formula  system  theory  remark  result
InGaZnO4 (amorphous, quench rate = 270 K/ps)  Zn atom (bonded to 4 O at 1.89 to 2.11 Å) (the 3rd highest in coupling of 3 such), sample 8, generated by quenching, no defect introduced  r2SCAN  such values missed their lab check; a learned potential made the glass  quadrupole coupling C_Q of ⁶⁷Zn -29.2 MHz; field-gradient asymmetry η 0.74
a-Ga-Zn-O (cation ratio Ga:Zn = 1:2)  Zn atom (bonded to 4 O at 1.94 to 2.02 Å) (the 3rd highest in coupling of 3 such), sample 2, generated by quenching, no defect introduced  r2SCAN with semicore states  such values missed their lab check; a learned potential made the glass  quadrupole coupling C_Q of ⁶⁷Zn -19.5 MHz
a-In-Zn-O (cation ratio In:Zn = 1:3)  Zn atom (bonded to 4 O at 1.93 to 2.02 Å) (the higher in coupling of 2 such), sample 1, generated by quenching, no defect introduced  r2SCAN  such values missed their lab check; a learned potential made the glass  quadrupole coupling C_Q of ⁶⁷Zn 17.0 MHz; field-gradient asymmetry η 0.79
a-Ga-Zn-O (cation ratio Ga:Zn = 2:1)  Zn atom (with a share of the trapped electrons; neighbours O at 1.94 and 2.04 Å; nearest metal Zn at 2.33 Å; 2.61 Å from the defect) at interstitial H (charge -1; as a hydroxyl; nearest metals Zn at 2.4 Å, Zn at 2.5 Å, Zn at 2.6 Å, Zn at 2.8 Å and Ga at 2.8 Å)  LAK on r2SCAN geometries  such values missed their lab check; a learned potential made the glass; metals trap two of the electrons, and in HSE06 such forms are almost never as stable as charge +1; includes a lasting rearrangement of the glass  quadrupole coupling C_Q of ⁶⁷Zn 42.8 MHz; field-gradient asymmetry η 0.56
a-InGaZnO (In:Ga:Zn = 4:2:3)  Zn atom (neighbours O at 1.98, 2.00 and 2.12 Å; H at 1.62 Å; nearest metal In at 3.02 Å; 1.62 Å from the defect) at an O vacancy holding one H (charge +1; as H on metal; the missing O was bonded to 3 In and 1 Zn; nearest metals In at 1.9 Å, Zn at 2.0 Å, In at 2.5 Å, In at 3.1 Å and Zn at 3.5 Å)  HSE06 on r2SCAN geometries  such values missed their lab check; a learned potential made the glass  quadrupole coupling C_Q of ⁶⁷Zn 27.3 MHz; field-gradient asymmetry η 0.74
a-InGaZnO (In:Ga:Zn = 2:1:3)  Zn atom (bonded to 4 O; 2.74 Å from the defect) at interstitial H (charge +1; as a hydroxyl; nearest metals Zn at 2.3 Å, Zn at 2.3 Å, Zn at 2.7 Å, Zn at 2.7 Å and Ga at 2.8 Å)  HSE06 on r2SCAN geometries  such values missed their lab check; a learned potential made the glass  quadrupole coupling C_Q of ⁶⁷Zn -17.4 MHz
a-InGaZnO (In:Ga:Zn = 5:1:3)  Zn atom (bonded to 4 O at 1.92 to 2.01 Å), sample 1, generated by quenching, no defect introduced  r2SCAN  such values missed their lab check; a learned potential made the glass; the sign means little, as η is near 1  quadrupole coupling C_Q of ⁶⁷Zn 16.1 MHz; field-gradient asymmetry η 0.96
a-Ga-Zn-O (cation ratio Ga:Zn = 1:1)  Zn atom (bonded to 4 O; 3.39 Å from the defect) at interstitial H (charge -1; as H on metal; nearest metals Ga at 1.6 Å, Ga at 2.2 Å, Ga at 3.0 Å, Zn at 3.1 Å and Zn at 3.3 Å)  HSE06 on r2SCAN geometries  such values missed their lab check; a learned potential made the glass; usually not the lowest form at this charge  quadrupole coupling C_Q of ⁶⁷Zn -23.1 MHz